r²SCAN gives MgAg2GeO4 (I-4) a ΔHf of -1.5 eV/atom. HSE06 gives Zn4Sn3SiP8 (C2) (remark: doubtful: it includes the strain energy of another functional's geometry) a ΔHf of -0.3 eV/atom. HSE06 gives CrFe3Sb4 (P-3m1) (remark: doubtful: it includes the strain energy of another functional's geometry) a ΔHf of 0.2 eV/atom. LDA predicts that TiBrClI (P21/m) (remark: doubtful: it includes the strain energy of another functional's geometry) has a ΔHf of -1.8 eV/atom. HSE06+D3(BJ) gives NbSn2PtTe8 (P2/m) (remark: doubtful: it includes the strain energy of another functional's geometry) a ΔHf of -0.2 eV/atom. r²SCAN predicts that Pt5PdCu4 (P4/mmm) has a ΔHf of -0.1 eV/atom. AM05 gives BaPdSe2 (Cmcm) a ΔHf of -1.2 eV/atom. MACE-MPA-0 (machine-learned potential) gives Li2Cd2In2Te5Se (P1) a ΔHf of -0.6 eV/atom.